With DFT-PBEsol, we obtain for W diffusion along the coincidence interface of Ru(0001) with bcc Ta(110) (matched at 6:5 surface cells, rotated by 19.5°, Ta strained by 0.2% and -1.8%) (remark: the same calculation in r2SCAN missed its lab check; an idealized interface; metastable, as the host can rebuild around the defect) a Q along [2-1-10] (formation + migration) of 4.29 eV, a Q along [01-10] (formation + migration) of 4.45 eV, an activation energy difference relative to bulk diffusion, along the easiest direction of -1.26 eV and an activation energy in the easiest direction minus the bulk value, plus the segregation energy of -1.37 eV.
Calculations on iridium on the aluminum site (IrAl) in corundum (aluminium oxide) (charge -1, spin 1/2, about C1 symmetry, nucleus: O with 4 Al at 1.80 to 2.02 Å, 4.3 Å from the atom with the most spin) with PBEsol on HSE06 geometries yield a ¹⁷O Fermi contact term of -8.63 MHz, a ¹⁷O anisotropic hfi parameter (A∥ − a)/2 of -0.88 MHz and a Voronoi spin population of the atom of 0.006 electrons.
Calculations on gaseous AlMe2(AsH3) (name: (arsine)dimethylaluminium) with binary-encounter-Bethe (BEB) theory on Hartree-Fock orbitals with an ωB97M-V threshold (remark: this method missed its lab check) yield a maximum of the total ionization cross section σ_ion(E) for electron collisions of 15.2 Å².
Calculations on the reaction Hf* + 4 Cl* + 4 H2O(g) → Hf vacancy + Hf(OH)4(g) + 4 HCl(g) at a top Hf atom (originally bonded to 4 O and 3 Cl) on chlorinated monoclinic HfO2(-111), with 9.2 Cl per nm² (1.31 nm² cell) with HSE06-D3(BJ)//r2SCAN+rVV10 (remark: r2SCAN+rVV10 missed its lab check on which materials etch; includes the strain of a crowded layer; may include a rearrangement of the surface) yield an overall reaction energy per removed atom of 3.50 eV.
Calculations on Cl loss from cyclic CH(SiCl2)CHCHCHCH* to cyclic CH(SiCl)CHCHCHCH* and adsorbed Cl on Si-terminated Mo5Si3(110) with RPBE//rev-vdW-DF2 (remark: not checked against measurements) yield a reaction energy at infinite separation of the adsorbed species of -0.44 eV.
With DFT-HSE06, we obtain for interstitial O near the interface of amorphous HfO2 on amorphous InGaZn4O7 (0.5 Å into the amorphous InGaZn4O7 from interface 1, bonded to 2 O at charge +2, bonded to 2 Hf + 1 Zn at charge -2, Fermi level at the VBM of amorphous InGaZn4O7, against O2 molecules) (remark: one site in one model; includes a wider rearrangement of the stack; the defect moves or rebonds away from this site; not checked against measurements) a defect formation energy in charge state -2 of 4.38 eV.
Calculations on the reaction Si-F + H2S → Si-SH + HF of one molecule with one Si-F bond in fluorosilicate glass (SiOF) with 7% F (modelled as Si36F8O68) (at one 1.58 Å bond picked for a low transition state, with the attacked Si bonded to 1 F and 3 O, and the leaving F to 1 Si, before the molecule comes) with r2SCAN+rVV10 (remark: the glass is a bond-switching model) yield a net Bader charge of the silicon atom under attack of 3.28 e and an AIM charge on the departing fluorine atom of -0.84 e.
Calculations on an isolated Au adatom at the A step of stepped Mg(0001) (square microfacet) with DFT-PBEsol (remark: the adatom is metastable, as it's lower once it enters or rearranges the surface) yield a relative energy of the lower-edge step site (terrace = 0) of -0.924 eV.
With DFT-r2SCAN, we obtain for gallium at an interstitial site (Ga_i) in Ta4N5 (I4/m) (remark: not checked against measurements) a Ga defect formation energy (reference: elemental bulk Ga) of 3.12 eV.
Calculations on an untwisted (0°) bilayer of MgBr2 atop HfSe2 under in-plane interlayer translation from AbC AbC to AbC BcA (sites lettered from the bottom, anions in capitals, strained to a common lattice) with r2SCAN+rVV10 (remark: not checked against measurements) yield a lattice constant of 3.774 Å, an in-plane biaxial strain of the HfSe2 layer of 0.68 %, an in-plane biaxial strain of the MgBr2 layer of -1.23 %, a change in the electrostatic potential jump, upper minus lower vacuum of -42.7 mV, a 2D ferroelectric polarization (half the magnitude of the out-of-plane dipole change per area on switching) of 0.189 pC/m and an interlayer binding energy per unit area in AbC AbC stacking of 13.64 meV/Å^2.
Calculations on an O atom (bonded to 1 O at 1.47 Å and 2 Hf at 2.16 to 2.20 Å; bonded to the added O; 0.1 Å into the amorphous HfO2 from the interface) at interstitial O (charge 0; 0.4 Å into the amorphous In3GaZn2O8 from the interface) in a stack of HfO2 on In3GaZn2O8 (both amorphous) with HSE06 ΔSCF (remark: atoms' shifts narrowly missed their lab check; one small model of the interface) yield a ΔE_B(O 1s) relative to the same atom in the defect-free system of 2.43 eV.
Calculations on the reaction TiCpCl2* → TiCl2* + (Cp)* on Si/Ti-terminated C54-TiSi2(131) (axes a < b < c) with r2SCAN+rVV10//rev-vdW-DF2 (remark: the same calculation in rev-vdW-DF2 missed its lab check; the barrier may be too low, as DFT didn't follow the whole path; a much lower path may exist; DFT didn't follow the whole path) yield a forward activation barrier from the adsorbed reactant of 1.31 eV.
With DFT-r2SCAN, we obtain for a Ga atom (bonded to 4 O; to 6 O without the defect; 2.49 Å from the defect) at an O vacancy (charge +2; the missing O was bonded to 1 In, 2 Ga and 1 Zn; nearest metals Zn at 2.4 Å, Ga at 2.5 Å, In at 2.8 Å, Ga at 2.9 Å and Ga at 3.5 Å) in amorphous In-Ga-Zn-O (In:Ga:Zn = 3:2:1) (remark: such values missed their lab check; a learned potential made the glass) a nuclear quadrupole coupling constant C_Q of ⁷¹Ga of -13.5 MHz and an asymmetry η_Q of the quadrupole coupling tensor of 0.65.
Calculations on GaN (space group P6_3mc) doped with 6.1×10²⁰ cm⁻³ of B replacing 1.39% of the Ga atoms (periodic array of neutral dopants, at the undoped r2SCAN lattice, no spin-orbit coupling) with LAK on r2SCAN geometries (remark: not checked against measurements) yield a v_doped/v_undoped (conduction band velocity, supercell folding corrected, at the filling level for one electron per dopant) of 0.99, an unfolded CB spectral weight at E_F assuming 1 e⁻ per dopant of 99 %, a site-projected CB weight on B (at the filling level for 1 electron/dopant) of 0.3 % and a projected weight of the undoped conduction band on the atom to be replaced, at the level one electron per dopant would reach of 0.5 %.
With r2SCAN+rVV10, we obtain for the band of the bend of OH bonded to three La (mixed with the bend of OH bonded to Hf and two La; the 2nd highest in wavenumber of 3 such; 2 modes per cell) at the reacting site after the step O-H* + HfCl4 → O-HfCl3* + HCl on hydroxylated h-La2O3(0001) slab carrying 10.0 OH groups per nm² (1.2 nm² cell) (remark: such values missed their lab check in r2SCAN+rVV10; one of several forms of this termination; the product may have lower forms) a harmonic wave number of the lowest-energy mode in the band of 622 cm-1 and an upper end of the band's harmonic frequency range of 637 cm-1.
Calculations on H trapped at a vacancy of Co in CoSi (P213) (H next to 2 Co and 1 Si, including the vacancy's formation, H taken from H2 gas, removed Co referred to the pure element) with r2SCAN+rVV10 on rescaled r2SCAN geometries (remark: not checked against measurements) yield an energy of solution ΔE_sol (ZPE not included) of 1.93 eV and an energy of solution corrected for zero-point vibrations using r2SCAN frequencies of 1.98 eV.
With r2SCAN+rVV10 on rev-vdW-DF2 geometries, we obtain for an ordered monolayer of the thiol C12H26S (R-SH → RS* + ½ H2, R = dodecyl) on unmodified titanium (0001) (3.85 molecules per nm², 2 per cell) (remark: this kind of calculation missed its lab check; r2SCAN+rVV10's magnetism here may be an artefact; such changes were mostly too negative; without spin, though the layer may be magnetic) a change in work function after coating (Δφ) of -1.96 eV.
Calculations on an F atom (bonded to C, and to Zr of the surface) of intact adsorbed CHF3 on clean monoclinic ZrO2(-111) slab (coverage 0.75 per nm²) with HSE06 ΔSCF on r2SCAN+rVV10 geometries (remark: not checked against measurements) yield a F 1s binding energy shift relative to F bonded to C in gas-phase CHF3 of -0.81 eV.
Calculations on the band of the C-C stretch of CH3 bonded to C (mixed with the rock of CH3 bonded to C; skeletal bend at C bonded to three C and N; the highest in wavenumber of 3 such; 4 modes per cell) at the reacting site after the step N-H* + Mo(NtBu)2(NMe2)2 → N-Mo(NtBu)2(NMe2)* + HNMe2 on β-Si3N4(0001) with 6.0 NH2/nm² and 6.0 NH/nm² (1.5 nm² cell) with DFT-PBEsol (remark: not checked against measurements; the product may have lower forms) yield an infrared intensity I_⊥ (per cell, field perpendicular to the surface plane) of 7.3 km/mol.
Calculations on an ordered monolayer of the phosphonic acid C6H7O3P (R-PO(OH)2 → RPO3H* + H*, R = phenyl, H* on a surface anion) on bare tetragonal SrTiO3(001), TiO2-ended (4.95 molecules per nm², 3 per cell) with r2SCAN+rVV10 on rev-vdW-DF2 geometries (remark: this kind of calculation missed its lab check; such changes were mostly too negative; not every molecule is bonded to the surface; protons moved, so the layer isn't quite the equation's product) yield a ΔΦ (vacuum level shift, no band bending) of -1.04 eV.
Calculations on a vacancy on the germanium sublattice (VGe) in hexagonal germanium oxide (net spin 1 μB at charge -1 and 0 μB at charge -2, in a metastable form at charge -1) with DFT-r2SCAN (remark: one charge is never the lowest (negative U); one vibration describes it poorly; such barriers missed their lab check, and real ones can be far lower) yield a height of the crossing point above the initial-state minimum in the configuration coordinate diagram, electron capture at q = -1 of 0.02 eV.
Calculations on the reaction HI* → H* + I* on Mo(110) precovered with 2.7 CH2CHCH2 per nm² (1.12 nm² cell) with harmonic transition-state theory on optB88-vdW//rev-vdW-DF2 (remark: the same calculation in rev-vdW-DF2 missed its lab check on clean surfaces' barriers) yield a log10 of the forward rate coefficient in s⁻¹ at 200 °C of 10.0, a log10 of the forward rate coefficient in s⁻¹ at 300 °C of 10.6, a log10 of the forward rate coefficient in s⁻¹ at 400 °C of 10.9 and a base-10 logarithm of the per-site reverse rate constant in s⁻¹ at 300 °C and unit coverages of -10.4.
Calculations on the reaction H2O2* → OOH* + H* on Rh(111) precovered with 2.5 Me-amd per nm² (1.57 nm² cell, Me-amd: N,N'-dimethylacetamidinate) with harmonic transition-state theory on rev-vdW-DF2 (remark: this method missed its lab check on clean surfaces' barriers; any barrier to entering the layer is left out; may be too fast, as any rise to the separated fragments isn't counted; a reactant or product has no intact minimum) yield a base-10 logarithm of the reaction probability per incident gas molecule at 300 °C, if not blocked by the layer of 0.0.
With transition-state theory on HSE06-D3(BJ)//r2SCAN+rVV10, we obtain for the etch step CF3I(g) → CF3 (on 1 Si) + I (on 1 Si) (CF3I breaking its C-I bond) on 2×2 Si(111) (adatoms plus rest atoms), clean (1.54 nm² cell) (remark: not checked against measurements) a base-10 logarithm of the forward rate per unoccupied site in s⁻¹, from the gas at 1 Torr, 25 °C of 4.2, a base-10 logarithm of the forward rate per unoccupied site in s⁻¹, from the gas at 1 Torr, 250 °C of 3.1, a base-10 logarithm of the forward rate per unoccupied site in s⁻¹, from the gas at 1 Torr, 600 °C of 2.8, a log10 of the unimolecular rate constant in s⁻¹ at 25 °C, adsorbed state to transition state of 6.4, a log10 of the unimolecular rate constant in s⁻¹ at 250 °C, adsorbed state to transition state of 9.1 and a log10 of the unimolecular rate constant in s⁻¹ at 600 °C, adsorbed state to transition state of 10.6.